Calculated properties

Calculations on monoclinic ordered SnS₁.₂₅Se₀.₇₅ (space group Cm) (biaxial ε∥ = -3%, (001) plane) with LDA (remark: doubtful: the gap is so narrow that the bands may be inverted) yield a mh* (harmonic average over directions) of 0.593 m0.

Calculations on monoclinic ordered W₀.₅Mo₀.₅S₁.₂₅Se₀.₇₅ (space group Pm) (under uniaxial strain of +2.4% in the [100] direction, other dimensions fixed) with PBE+D3(BJ) yield a mh* (harmonic average over directions) of 0.746 m0, an elastic strain energy of 6.657 meV atom⁻¹ and a uniaxial tensile stress (negative in compression) of 4.880 GPa.

With GGA-PBEsol, we obtain for trigonal Ga1 In5 P6 (space group P3m1) (-0.75% axial strain in the [0001] direction) a mh* (harmonic average over directions) of 0.158 m0, an elastic strain energy of 0.505 meV atom⁻¹ and a uniaxial tensile stress (negative in compression) of -0.854 GPa.

Calculations on 8H-zinc monosulfide (biaxial ε∥ = +1.6%, (0001) plane) with r²SCAN yield a mh* (harmonic average over directions) of 0.412 m0, an elastic strain energy of 4.860 meV atom⁻¹ and an avg. in-plane stress (+ = tension) of 2.595 GPa. As measured, unstrained ZnS (phase not stated) has a hole mass of 0.59 m_e.

With GGA-PBEsol, we obtain for orthorhombic Cd2 F6 Sn1 (space group Cmmm) a mh* (harmonic average over directions) of 3.060 m0.

Calculations on monoclinic Ag1 As1 Hg1 O3 (space group Cc) with r²SCAN (remark: doubtful) yield a mh* (harmonic average over directions) of 2.553 m0.

With GGA-PBE, we obtain for příbramite (copper antimony diselenide) (space group Pnma) a mh* (harmonic average over directions) of 1.080 m0.

Calculations on orthorhombic ordered In₀.₂₅Ga₀.₇₅N (space group Amm2) (biaxial ε∥ = -0.5%, (010) plane) with GGA-PBE yield a mh* (harmonic average over directions) of 0.242 m0, an elastic strain energy of 0.691 meV atom⁻¹ and an avg. in-plane stress (+ = tension) of -1.607 GPa.